Simulation summary

MgSnGe₂O₇ [C2]
functional: PBEsol
heat of formation: -1.91 eV per atom